{"formula": "HgZnTe2", "sg": "P-4m2", "xc": "DFT (PBEsol)", "GH [GPa]": 18.23, "VRH Young's modulus [GPa]": 48.35, "C11 [GPa]": 74.81, "C12 [GPa]": 24.98, "C13 [GPa]": 38.90, "C33 [GPa]": 61.61}
{"formula": "magnesium nickel oxide MgNi3O4", "sg": "#166", "xc": "DFT (PBEsol)", "GH [GPa]": 95.53, "VRH Young's modulus [GPa]": 248.5, "C11 [GPa]": 330.0, "C12 [GPa]": 140.2, "C13 [GPa]": 156.1, "C33 [GPa]": 306.9}